First-principles data

According to PET-OMat-S (machine-learned potential), AlGa2N3 (space group Imm2) has a heat of formation of -0.83 eV per atom.
According to PBEsol, NbTaLi2O6 (space group R-3) has a heat of formation of -2.70 eV per atom.
At the SCAN level, Hf2TiKO6 (space group Amm2) (remark: doubtful: it includes the strain energy of another functional's geometry) shows a heat of formation of -3.22 eV per atom.
At the MACE-MPA-0 (machine-learned potential) level, Cd2ZnTe3 (space group P63mc) shows a heat of formation of -0.48 eV per atom.
According to TPSS, HFeO2 (space group Pmn2_1) (remark: doubtful: it includes the strain energy of another functional's geometry) has a heat of formation of -1.09 eV per atom. Experiment gives HFeO2 (goethite, Pnma) a formation enthalpy of -568.2 kJ/mol (298 K).
At the LDA level, NbTa2VS8 (space group Pmmm) (remark: doubtful: it includes the strain energy of another functional's geometry) shows a heat of formation of -1.01 eV per atom.
At the PET-MAD-S 1.6 (machine-learned potential) level, BiSe2 (space group Pa-3) (remark: doubtful: it includes the strain energy of another functional's geometry) shows a heat of formation of -0.10 eV per atom.
At the PET-OMAD-S (machine-learned potential) level, Sn2SbCl (space group P-6m2) shows a heat of formation of -0.30 eV per atom.